Mg<sub>2</sub>RhZn (Cmcm) by r2SCAN -> volume 16.6 Å³/atom
Ga<sub>2</sub>TeS<sub>2</sub> (Cc) by r2SCAN+rVV10 -> band centre from the valence band top (filled shells, Te 5p) -2.18 eV, electrons per atom (filled shells, S 3p) 4.6, band centre from the valence band top (filled shells, S 3p) -2.70 eV
Rb<sub>3</sub>CeY<sub>3</sub>Se<sub>8</sub> (R-3m) by r2SCAN+rVV10 -> nearest neighbours (Ce–Se) 2.87 Å, nearest neighbours (Y–Se) 2.87 Å, nearest neighbours (Rb–Se) 3.42 Å
PrMo<sub>2</sub>Si<sub>2</sub>C (P4/mmm) by r2SCAN -> reflectance (450 nm) 45 %, reflectance (550 nm) 50 %, reflectance (633 nm) 55 %, reflectance (650 nm) 55 %
Fe13O15 (P-1) by r2SCAN+U -> elastic constant (C11) 249 GPa, elastic constant (C12) 110 GPa, elastic constant (C13) 109 GPa, elastic constant (C22) 241 GPa, elastic constant (C23) 111 GPa, elastic constant (C33) 245 GPa
Na<sub>2</sub>BaNpCl<sub>8</sub> (P2/m) by r2SCAN+U -> field gradient Vzz (Na) 0.42 ×10²¹ V/m², field gradient's asymmetry (Na) 0.76, quadrupole coupling size (Na) 1.05 MHz, highest NQR line (Na) 0.573 MHz, field gradient Vzz (Ba) -15.0 ×10²¹ V/m², field gradient's asymmetry (Ba) 0.72
naldrettite (Pd<sub>2</sub>Sb) by r2SCAN -> interband ε2 (3 eV) 10, interband ε2 (5 eV) 7.1
La<sub>2</sub>Pd<sub>12</sub>As<sub>7</sub> (P-3) by r2SCAN -> electrons per atom (filled shells, As 4s) 1.6, band centre from the Fermi level (filled shells, As 4s) -11.93 eV, electrons per atom (filled shells, As 4p) 3.5, band centre from the Fermi level (filled shells, As 4p) -4.30 eV
Dy<sub>4</sub>Si<sub>3</sub>S<sub>12</sub> (P2<sub>1</sub>/c) by HSE06 (remark: 4f levels left out) -> calculated band gap 3.29 eV
Ca<sub>3</sub>La<sub>3</sub>Pt<sub>4</sub> (Amm2) by r2SCAN -> width of hyperbolic range 0.00 eV, mean interband ε2 from 800 to 2500 nm 36
BaV<sub>2</sub>TeO<sub>8</sub> (C2/m) by r2SCAN -> energy above hull 63 meV/atom, cohesive energy 5.37 eV/atom, density 4.14 g/cm³, formation energy with spin-orbit coupling -2.335 eV/atom
HgGaPaO<sub>5</sub> (C2/c) by r2SCAN with spin–orbit coupling -> valence spin splitting 0.00 meV, valence spin splitting coefficient α 0.00 eV Å, conduction spin splitting 0.00 meV, conduction spin splitting coefficient α 0.00 eV Å
La<sub>3</sub>CoAg (C2/m) by r2SCAN -> plasma frequency 2.07 eV, rms Fermi velocity 2.54 ×10⁵ m/s, resistivity times mean free path 31.6 ×10⁻¹⁶ Ω m², lowest plasma frequency 1.82 eV, highest plasma frequency 2.39 eV, resistivity times mean free path along best axis 26.3 ×10⁻¹⁶ Ω m²
neodymium palladium arsenide (NdPd2As2) (I4/mmm, #139) by r2SCAN -> unscreened plasma energy of free electrons 4.43 eV, least unscreened plasma energy over polarisations 4.10 eV, lowest plasmon 14.44 eV, sunlight absorbed by an opaque piece 46 %, daylight through a 10 nm film 33 %, width of hyperbolic range 0.00 eV
C<sub>32</sub>H<sub>22</sub>As<sub>2</sub>N<sub>4</sub>O<sub>2</sub> (P-1) by r2SCAN+rVV10 -> nearest neighbours (C–H) 1.08 Å, nearest neighbours (C–N) 1.34 Å, nearest neighbours (C–C) 1.38 Å, nearest neighbours (As–O) 1.72 Å
ScCrIr<sub>4</sub>Ga<sub>2</sub> (P4/mmm), Ir-193 Moessbauer spectrometry by r2SCAN -> isomer shift against Ir metal (Ir) -0.20 mm/s
TlCdAsCl6 (P312) by r2SCAN+rVV10 -> distance to the next valence band 1.15 eV
Y<sub>2</sub>MgIrO<sub>6</sub> (R3) by r2SCAN -> net magnetic moment 0.00 μB/atom
AgBiMo<sub>4</sub>O<sub>14</sub> (I4) by r2SCAN -> nearest neighbours (Mo–O) 1.72 Å, nearest neighbours (Bi–O) 2.42 Å, nearest neighbours (Ag–O) 2.44 Å
Sr<sub>4</sub>Ca<sub>4</sub>Co<sub>5</sub>Fe<sub>3</sub>O<sub>24</sub> (P1) by r2SCAN+U -> states at the Fermi level 0.10 per eV per atom
Gd<sub>4</sub>Po<sub>3</sub>S<sub>4</sub> (C2/m) by HSE06 -> calculated band gap 1.65 eV
SrFe<sub>2</sub>AsN (Cmcm) by r2SCAN -> states at the Fermi level per eV per atom of its element (Sr 4d) 0.038, states at the Fermi level per eV per atom of its element (Fe 3d) 0.20, states at the Fermi level per eV per atom of its element (As 4s) 0.004, states at the Fermi level per eV per atom of its element (As 4p) 0.023, states at the Fermi level per eV per atom of its element (N 2p) 0.043
Rb<sub>4</sub>Hg<sub>3</sub>Cl<sub>10</sub> (I4/mmm) by r2SCAN+rVV10 -> nearest neighbours (Hg–Cl) 2.56 Å, nearest neighbours (Rb–Cl) 3.22 Å
K7Au5O2 (Immm) by r2SCAN -> electrons per atom (filled shells, K 3p) 6.0, band centre from the valence band top (filled shells, K 3p) -13.76 eV, electrons per atom (filled shells, Au 5d) 9.8, band centre from the valence band top (filled shells, Au 5d) -2.68 eV, electrons per atom (filled shells, O 2p) 5.2, band centre from the valence band top (filled shells, O 2p) -1.69 eV
Ti2NbFe9 (R-3m) by r2SCAN -> net magnetic moment 1.48 μB/atom
C<sub>18</sub>H<sub>13</sub>Cl<sub>2</sub>N<sub>3</sub>OS (P-1) by r2SCAN+rVV10 -> formation energy -0.02 eV/atom
ZrOsAs (P-62m) by r2SCAN -> states at the Fermi level 0.70 per eV per atom
FePd<sub>6</sub>Pt (P4/mmm) by r2SCAN -> states at Fermi level with spin-orbit coupling 1.03 per eV per atom
BaCoAl<sub>4</sub> (Pmma) by r2SCAN -> states at the Fermi level 0.44 per eV per atom
Ca<sub>2</sub>NiRhSi<sub>2</sub> (P-4m2) by r2SCAN -> nearest neighbours (Ni–Si) 2.39 Å, nearest neighbours (Rh–Si) 2.39 Å, nearest neighbours (Ca–Ni) 3.04 Å
Sr<sub>3</sub>Pd<sub>2</sub>Ag<sub>9</sub> (Immm) by r2SCAN -> permittivity at 633 nm (ε1) -7.1, permittivity at 633 nm (ε2) 7.5
Li<sub>3</sub>CmS<sub>3</sub> (R-3) by r2SCAN -> nearest neighbours (Li–S) 2.44 Å, nearest neighbours (Cm–S) 2.79 Å